First-principles data

Q: What does PBE+rVV10L give for the AlGaInAs₃ (100) surface [Imm2] (8.2 Å film)?
A: The E_vac − E_CBM is 4.1 eV.